Calculated properties

1. molybdenite (MoS2) (P6_3/mmc), F_S-N_S pair, 2H polytype, at the measured lattice, charge -1, Cs symmetry: RPBE average distance between the defect N atom and 3 neighboring Mo atoms 1.984 angstrom, average distance between the defect F atom and 2 neighboring Mo atoms 2.220 angstrom